single Li atom on unsupported 1H-phase MoSe2 monolayer with one Mo atom removed, adatom at its adsorption site, supercell with 80 sheet atoms by r2SCAN+rVV10 => HOMO level, with the atom-side vacuum level as zero -5.34 eV, LUMO level, with the atom-side vacuum level as zero -5.05 eV
the gas-phase protolysis MoO2Br2 + (CH3)2NNH2 → MoO2(CH3N(CH3)NH)Br + HBr by transition-state theory with Eckart tunneling on PBE0-D3(BJ)//ωB97X-D3(BJ) (remark: the same calculation in ωB97M-V missed its lab check on rates) => log10 of the high-pressure-limit rate constant (cm³ molecule⁻¹ s⁻¹) at 100 °C -16.4, log10 of the high-pressure-limit rate constant (cm³ molecule⁻¹ s⁻¹) at 200 °C -16.4, log10 of the high-pressure-limit rate constant (cm³ molecule⁻¹ s⁻¹) at 300 °C -16.3, log10 of the high-pressure-limit rate constant (cm³ molecule⁻¹ s⁻¹) at 400 °C -16.2
reaction Mo((CH3)3CN)2(N(CH3)2)2* → Mo((CH3)3CN)2(CH3NCH2)(N(CH3)2)* + H* on Mo(110) precovered with 3.4 C2H5 per nm², slab cell with a surface area of 1.75 nm² by rev-vdW-DF2 (remark: the layer rearranges into a higher form than its reference, and a lower one may exist) => stretched C-H bond length in the TS geometry (bond breaking) 1.58 angstrom, magnitude of the imaginary frequency at the transition state in the rigid-slab approximation 926 cm-1, net adsorbate charge at the transition state from Bader analysis -1.92 e, E_ZPE(TS) − E_ZPE(IS) -0.17 eV
C (Fd-3m), in tension along [110], other stresses relaxed by r2SCAN => length of the most stretched C–C bond at 12.5% tensile strain 1.670 angstrom, length of the most stretched C–C bond at 15% tensile strain 1.698 angstrom, length of the most stretched C–C bond at 17.5% tensile strain 1.727 angstrom
molybdenum nitride (Mo2N) (I4_1/amd), suspended 0.55 nm diameter [110]-oriented nanowire, 12 atoms per unit cell, composition Mo8N4 by r2SCAN => fractional coordination loss 1 − ⟨Z⟩/Z_bulk of the ideal cut (neighbors within 2.51 Å) 38 %, share of atoms with fewer nearest neighbours than in the bulk (ideal cut) 83 %
reaction Al(CH3)2(Cp)* → Al(CH3)(Cp)* + CH3* on Al/Ni-terminated NiAl(110) by harmonic transition-state theory on r2SCAN+rVV10//rev-vdW-DF2 (remark: the same calculation in rev-vdW-DF2 missed its lab check on barriers) => log10 k_fwd (s⁻¹) at 200 °C 6.4, log10 k_fwd (s⁻¹) at 300 °C 7.6, log10 k_fwd (s⁻¹) at 400 °C 8.5, log10 of the reverse rate coefficient in s⁻¹ per surface site at 300 °C, for unit coverages of the reacting species 9.1, log10 of the reactive sticking probability at 300 °C 0.0
Si (Fd-3m), intrinsic SF on (111), 2% in-plane biaxial tension (strain), periodic images 44 Å apart by r2SCAN (remark: not checked against measurements; a shift away from the gap comes only from the repetition) => calculated bandgap narrowing -0.011 eV, ΔE_VBM (E_VBM minus that of the perfect crystal) -0.011 eV, conduction band offset relative to the perfect crystal (positive upward) -0.001 eV
Mg-Ti co-doped wurtzite GaN with 16.7% Mg and 16.7% Ti on the cation sites, 0 GPa, one Ga32Mg8Ti8N48 quasirandom supercell, spatially uniform +P to −P switching through P6_3/mmc by LDA (remark: the same calculation in r2SCAN+rVV10 missed its lab check; real films switch at far lower fields) => intrinsic coercive field for forward switching, from the steepest slope of the energy path 23.4 MV/cm, Ec,int from the path's maximum slope, backward direction 24.4 MV/cm
[Ti(C6H4NO2)(OH)3(H2O)] dissolved in water, distorted octahedral, singlet, ligand bound by 1 carboxyl O and 1 ring N; ligand, in any protonation state: picolinate by ωB97M-V/SMD//B3LYP-D4 with no outer waters => Ti–O(carboxy) WBI 0.45, WBI between Ti and the donor N atom in the ligand ring 0.31, smallest Ti–O(hydroxide) Wiberg bond index (WBI) 0.90, largest Ti–hydroxide Wiberg bond order 0.99, Ti–O(water) Wiberg bond order 0.22
wurtzite ZnO (P6_3mc), Mo atom occupying a Zn lattice site, +4 charge state, 1 × 10²⁰ defects per cm³, excluding phonon scattering by free carriers by HSE06 (partly with r2SCAN force constants) + T-matrix and Boltzmann transport (remark: the same calculation in r2SCAN missed its lab check on dopants that give free carriers; the defect's scattering is probably a little low; the change in the bonds probably reaches beyond the atoms calculated; the longest shear waves are probably too slow; rough, as an atom is too loosely held to be harmonic) => mean phonon-defect scattering rate at 0.5 THz (force-constant perturbation only) 0.42 ns⁻¹, mean phonon-defect scattering rate at 1 THz (force-constant perturbation only) 6.7 ns⁻¹
a-Si3N4 with 4.3 NH2/nm² and 4.3 NH/nm², reaction [CH3O3S]* + Hf(NMe2)4 → NMe2* + [CH3O3S]Hf(NMe2)3 (Hf(NMe2)4 = tetrakis(dimethylamido)hafnium) at a full inhibitor layer of methanesulfonic acid (bound by MeSO3H + NH2* → CH3SO3* + NH3; 3.4 per nm²), surface cell area 1.16 nm², p = 10 Pa by transition-state theory on HSE06-D3(BJ)//r2SCAN+rVV10 (remark: not checked against measurements; a higher saddle may lie on the way; an unconfirmed saddle; its edge-sharing tetrahedra may be unusually reactive; one patch of a glass that a learned potential made; the slab has a lower form; with estimated vibrations) => log10 of net reaction events per site per second at 150 °C, disregarding competing reactions -43.0, log10 of net reaction events per site per second at 250 °C, disregarding competing reactions -36.0, log10 of net reaction events per site per second at 350 °C, disregarding competing reactions -31.3
N(CH3)4⁺-assisted Si–Ge cleavage by aqueous OH⁻ in the Si(GeH3)(OH)2-GeH3 model of SiGe, associative reaction path, 1 M etchant as a preformed complex, 3 added explicit waters by PBE0-D3(BJ)/SMD//B3LYP-D4 (remark: this method missed its lab check; the change with temperature is unreliable; ωB97M-V's barriers for Ge and SiGe are far above those from measured etch rates) => log10(k_Eyring/s⁻¹) per bond at 80 °C with 1 mol/L pre-associated etchant 4.1